Simulation summary

V_O plus 2 N replacing 2 neighboring O, near the a-La2O3/a-SiO2 heterointerface, z = 1.8 Å into amorphous La2O3, with z = 0 at interface 1 by DFT-HSE06 (remark: one site in one model; a metastable level; the glass itself may hold the carrier; involves a charge at which two N have bonded as N2 or its anion; the defect moves or rebonds away from this site; includes a wider rearrangement of the stack; an unsure charge correction; this method missed its lab check) → defect level (+2/+1) above E_V of a-La2O3 4.37 eV